Relaxed structures from a DFT study of CH3O adsorbed on Mo(110) precovered with 5.3 I per nm²

They can include metastable forms and reference structures, such as a clean host or a free molecule. Learned potentials proposed many of the starting structures, and made any amorphous part.

A slab (CH3I6Mo64O), relaxed in rev-vdW-DF2 with the first 32 atoms held:
75
Lattice="10.9074 0 0 -3.6358 10.2836 0 0 0 22.5" pbc="T T F"
Mo 0 0 6
Mo 2.727 0 6
Mo 5.454 0 6
Mo 8.181 0 6
Mo -0.909 2.571 6
Mo 1.818 2.571 6
Mo 4.545 2.571 6
Mo 7.272 2.571 6
Mo -1.818 5.142 6
Mo 0.909 5.142 6
Mo 3.636 5.142 6
Mo 6.363 5.142 6
Mo -2.727 7.713 6
Mo 0 7.713 6
Mo 2.727 7.713 6
Mo 5.454 7.713 6
Mo 0.909 1.285 8.226
Mo 3.636 1.285 8.226
Mo 6.363 1.285 8.226
Mo 9.089 1.285 8.226
Mo 0 3.856 8.226
Mo 2.727 3.856 8.226
Mo 5.454 3.856 8.226
Mo 8.181 3.856 8.226
Mo -0.909 6.427 8.226
Mo 1.818 6.427 8.226
Mo 4.545 6.427 8.226
Mo 7.272 6.427 8.226
Mo -1.818 8.998 8.226
Mo 0.909 8.998 8.226
Mo 3.636 8.998 8.226
Mo 6.363 8.998 8.226
Mo 8.159 0.019 10.447
Mo 7.272 2.559 10.436
Mo 0.895 5.149 10.417
Mo 6.383 5.135 10.421
Mo -0.89 10.276 10.443
Mo -0.904 2.573 10.473
Mo 1.824 2.569 10.479
Mo 4.55 2.572 10.456
Mo -1.819 5.143 10.462
Mo 3.638 5.144 10.478
Mo -0.004 7.72 10.454
Mo 2.724 7.709 10.464
Mo 5.457 7.714 10.49
Mo 8.176 7.703 10.493
Mo 1.82 10.279 10.472
Mo 7.273 10.274 10.472
Mo 0.971 1.219 12.594
Mo 6.356 1.304 12.562
Mo 5.481 3.849 12.641
Mo 2.65 3.901 12.57
Mo 8.131 3.907 12.555
Mo -0.809 6.336 12.592
Mo 4.658 6.375 12.593
Mo 0.906 8.98 12.573
Mo 6.288 9.068 12.576
Mo 3.639 1.279 12.72
Mo 9.112 1.285 12.711
Mo 0.017 3.816 12.679
Mo 1.789 6.446 12.651
Mo -1.839 9.004 12.736
Mo 3.656 8.992 12.749
Mo 7.259 6.476 12.773
O 7.47 8.251 14.101
I 4.011 3.184 14.943
I 8.728 5.299 14.936
I 7.425 0.59 15.008
I 0.08 2.176 15.036
I 3.279 7.052 14.956
I -0.226 9.62 15.028
C 7.225 8.428 15.51
H 7.122 9.502 15.722
H 6.299 7.897 15.778
H -2.834 8.016 16.076

A slab (CH3I6Mo64O), relaxed in rev-vdW-DF2 with the first 32 atoms held:
75
Lattice="10.9074 0 0 -3.6358 10.2836 0 0 0 22.5" pbc="T T F"
Mo 0 0 6
Mo 2.727 0 6
Mo 5.454 0 6
Mo 8.181 0 6
Mo -0.909 2.571 6
Mo 1.818 2.571 6
Mo 4.545 2.571 6
Mo 7.272 2.571 6
Mo -1.818 5.142 6
Mo 0.909 5.142 6
Mo 3.636 5.142 6
Mo 6.363 5.142 6
Mo -2.727 7.713 6
Mo 0 7.713 6
Mo 2.727 7.713 6
Mo 5.454 7.713 6
Mo 0.909 1.285 8.226
Mo 3.636 1.285 8.226
Mo 6.363 1.285 8.226
Mo 9.089 1.285 8.226
Mo 0 3.856 8.226
Mo 2.727 3.856 8.226
Mo 5.454 3.856 8.226
Mo 8.181 3.856 8.226
Mo -0.909 6.427 8.226
Mo 1.818 6.427 8.226
Mo 4.545 6.427 8.226
Mo 7.272 6.427 8.226
Mo -1.818 8.998 8.226
Mo 0.909 8.998 8.226
Mo 3.636 8.998 8.226
Mo 6.363 8.998 8.226
Mo 5.465 0.004 10.436
Mo 8.156 0.014 10.447
Mo 6.377 5.126 10.443
Mo 0.897 5.153 10.417
Mo -0.896 10.267 10.421
Mo -0.907 2.575 10.464
Mo 1.817 2.568 10.478
Mo 4.545 2.565 10.456
Mo 7.277 2.571 10.471
Mo 3.64 5.137 10.479
Mo 9.081 5.144 10.454
Mo -2.719 7.72 10.493
Mo -0.001 7.713 10.462
Mo 2.726 7.707 10.473
Mo 5.464 7.715 10.472
Mo 7.271 10.281 10.491
Mo 0.995 1.196 12.593
Mo 3.652 1.262 12.641
Mo 6.343 1.286 12.561
Mo 2.66 3.914 12.57
Mo 8.197 3.865 12.573
Mo -0.789 6.363 12.592
Mo 4.629 6.39 12.593
Mo 0.845 9.029 12.554
Mo 6.271 9.046 12.577
Mo 9.102 1.268 12.749
Mo -0.027 3.878 12.651
Mo 5.461 3.855 12.72
Mo 1.862 6.424 12.679
Mo 7.26 6.445 12.736
Mo 3.645 8.978 12.713
Mo -1.869 8.994 12.773
O 7.437 8.202 14.101
I 3.788 2.87 14.943
I -0.269 8.004 14.936
I 7.371 0.518 15.008
I -0.102 2.271 14.956
I 7.216 4.717 15.028
I 3.43 6.914 15.036
C 7.189 8.372 15.511
H 6.141 8.115 15.722
H 7.388 9.42 15.78
H 7.855 7.705 16.075

A slab (CH3I6Mo64O), relaxed in rev-vdW-DF2 with the first 32 atoms held:
75
Lattice="10.9074 0 0 -3.6358 10.2836 0 0 0 22.5" pbc="T T F"
Mo 0 0 6
Mo 2.727 0 6
Mo 5.454 0 6
Mo 8.181 0 6
Mo -0.909 2.571 6
Mo 1.818 2.571 6
Mo 4.545 2.571 6
Mo 7.272 2.571 6
Mo -1.818 5.142 6
Mo 0.909 5.142 6
Mo 3.636 5.142 6
Mo 6.363 5.142 6
Mo -2.727 7.713 6
Mo 0 7.713 6
Mo 2.727 7.713 6
Mo 5.454 7.713 6
Mo 0.909 1.285 8.226
Mo 3.636 1.285 8.226
Mo 6.363 1.285 8.226
Mo 9.089 1.285 8.226
Mo 0 3.856 8.226
Mo 2.727 3.856 8.226
Mo 5.454 3.856 8.226
Mo 8.181 3.856 8.226
Mo -0.909 6.427 8.226
Mo 1.818 6.427 8.226
Mo 4.545 6.427 8.226
Mo 7.272 6.427 8.226
Mo -1.818 8.998 8.226
Mo 0.909 8.998 8.226
Mo 3.636 8.998 8.226
Mo 6.363 8.998 8.226
Mo 2.74 0.007 10.439
Mo 1.811 2.556 10.431
Mo 4.545 2.589 10.426
Mo 9.075 5.141 10.443
Mo 2.731 7.698 10.442
Mo 8.168 0.001 10.452
Mo -0.901 2.571 10.465
Mo 7.263 2.56 10.479
Mo 3.633 5.146 10.456
Mo 6.361 5.127 10.478
Mo 0.911 5.158 10.467
Mo -2.727 7.712 10.465
Mo 0.008 7.719 10.486
Mo 5.483 7.721 10.455
Mo 1.818 10.282 10.478
Mo 7.272 10.277 10.481
Mo 2.75 3.812 12.535
Mo 0.947 1.251 12.586
Mo 3.615 1.292 12.622
Mo 6.291 1.357 12.587
Mo -0.028 3.841 12.639
Mo 8.218 3.855 12.564
Mo -0.896 6.382 12.585
Mo 4.509 6.479 12.563
Mo 0.959 8.945 12.584
Mo 3.683 8.978 12.641
Mo 6.329 9.027 12.585
Mo 9.101 1.256 12.739
Mo 5.483 3.881 12.735
Mo 7.298 6.421 12.741
Mo -1.822 9.02 12.721
Mo 1.801 6.413 12.775
O 7.54 8.163 14.081
I 3.595 5.114 14.869
I 7.395 0.307 14.956
I -0.102 2.184 14.989
I 7.27 4.591 15.044
I -0.232 10.03 14.953
I 0.073 6.232 15.17
C 7.356 8.285 15.505
H 6.374 7.862 15.771
H 7.397 9.349 15.779
H 8.159 7.731 16.012

A slab (CH3I6Mo64O), relaxed in rev-vdW-DF2 with the first 32 atoms held:
75
Lattice="10.9074 0 0 -3.6358 10.2836 0 0 0 22.5" pbc="T T F"
Mo 0 0 6
Mo 2.727 0 6
Mo 5.454 0 6
Mo 8.181 0 6
Mo -0.909 2.571 6
Mo 1.818 2.571 6
Mo 4.545 2.571 6
Mo 7.272 2.571 6
Mo -1.818 5.142 6
Mo 0.909 5.142 6
Mo 3.636 5.142 6
Mo 6.363 5.142 6
Mo -2.727 7.713 6
Mo 0 7.713 6
Mo 2.727 7.713 6
Mo 5.454 7.713 6
Mo 0.909 1.285 8.226
Mo 3.636 1.285 8.226
Mo 6.363 1.285 8.226
Mo 9.089 1.285 8.226
Mo 0 3.856 8.226
Mo 2.727 3.856 8.226
Mo 5.454 3.856 8.226
Mo 8.181 3.856 8.226
Mo -0.909 6.427 8.226
Mo 1.818 6.427 8.226
Mo 4.545 6.427 8.226
Mo 7.272 6.427 8.226
Mo -1.818 8.998 8.226
Mo 0.909 8.998 8.226
Mo 3.636 8.998 8.226
Mo 6.363 8.998 8.226
Mo 8.168 0.008 10.438
Mo 7.258 2.549 10.43
Mo -0.893 2.585 10.447
Mo 6.374 5.152 10.42
Mo 2.717 7.699 10.436
Mo -0.912 10.275 10.441
Mo 5.461 0.014 10.457
Mo 1.815 2.565 10.465
Mo 4.553 2.563 10.467
Mo -1.818 5.147 10.468
Mo 0.91 5.146 10.451
Mo 3.64 5.135 10.478
Mo -0.006 7.734 10.463
Mo 5.482 7.706 10.482
Mo 8.167 7.713 10.529
Mo -3.621 10.255 10.477
Mo 9.072 1.302 12.542
Mo 3.605 8.994 12.549
Mo 0.999 1.252 12.643
Mo 3.649 1.316 12.578
Mo 2.708 3.918 12.624
Mo 5.501 3.852 12.581
Mo 8.175 3.872 12.557
Mo -0.818 6.326 12.598
Mo 4.616 6.358 12.634
Mo 1.764 6.474 12.637
Mo 0.921 8.958 12.618
Mo 6.307 9.049 12.641
Mo 6.402 1.267 12.718
Mo -0.004 3.816 12.676
Mo 7.218 6.44 12.793
Mo -1.822 9.067 12.78
O 7.519 8.187 14.116
I 8.053 0.054 14.907
I 4.944 2.383 14.929
I 8.736 5.198 14.941
I 3.091 5.875 15.001
I 0.691 2.473 15.131
I -0.206 9.014 15.153
C 7.298 8.323 15.535
H 6.324 7.874 15.781
H 7.316 9.392 15.795
H 8.099 7.8 16.074

A slab (I6Mo64), relaxed in rev-vdW-DF2 with the first 32 atoms held:
70
Lattice="10.9074 0 0 -3.6358 10.2836 0 0 0 22.5" pbc="T T F"
Mo 0 0 6
Mo 2.727 0 6
Mo 5.454 0 6
Mo 8.181 0 6
Mo -0.909 2.571 6
Mo 1.818 2.571 6
Mo 4.545 2.571 6
Mo 7.272 2.571 6
Mo -1.818 5.142 6
Mo 0.909 5.142 6
Mo 3.636 5.142 6
Mo 6.363 5.142 6
Mo -2.727 7.713 6
Mo 0 7.713 6
Mo 2.727 7.713 6
Mo 5.454 7.713 6
Mo 0.909 1.285 8.226
Mo 3.636 1.285 8.226
Mo 6.363 1.285 8.226
Mo 9.089 1.285 8.226
Mo 0 3.856 8.226
Mo 2.727 3.856 8.226
Mo 5.454 3.856 8.226
Mo 8.181 3.856 8.226
Mo -0.909 6.427 8.226
Mo 1.818 6.427 8.226
Mo 4.545 6.427 8.226
Mo 7.272 6.427 8.226
Mo -1.818 8.998 8.226
Mo 0.909 8.998 8.226
Mo 3.636 8.998 8.226
Mo 6.363 8.998 8.226
Mo 6.38 5.148 10.44
Mo 0.9 5.152 10.417
Mo 8.171 7.705 10.449
Mo 8.164 0.013 10.473
Mo -0.903 2.573 10.467
Mo 1.826 2.566 10.48
Mo 4.55 2.576 10.453
Mo 7.278 2.559 10.455
Mo -1.809 5.139 10.469
Mo 3.636 5.146 10.469
Mo 0.007 7.711 10.45
Mo 2.723 7.706 10.46
Mo 5.445 7.728 10.476
Mo -0.907 10.274 10.457
Mo 1.815 10.281 10.486
Mo 7.257 10.282 10.466
Mo 0.93 1.242 12.615
Mo 6.339 1.311 12.591
Mo 0.01 3.831 12.645
Mo 5.469 3.849 12.624
Mo 2.659 3.895 12.57
Mo 8.161 3.886 12.598
Mo -0.862 6.365 12.603
Mo 1.775 6.449 12.643
Mo 4.629 6.395 12.606
Mo 7.219 6.486 12.645
Mo -1.858 9.022 12.614
Mo 0.938 8.965 12.601
Mo 6.406 8.99 12.598
Mo 3.631 1.279 12.733
Mo 9.102 1.303 12.711
Mo 3.635 8.99 12.729
I 4.029 3.151 14.929
I 8.516 5.56 14.938
I 7.462 0.533 14.991
I -0.004 2.278 15.023
I 3.253 7.022 14.966
I -0.406 9.628 14.966
